DFT results

crystal  space group  method  V/N [Å³ per atom]
RhMnBaP2  I-4m2, no. 119  r2SCAN  19.2